First-principles data

Task: estimate the DFT-r2SCAN result for a (110)-oriented surface of Mg6Ni16As7 (Fm-3m, no. 225) (non-spin-polarized).
Answer: surface energy 1.29 J/m2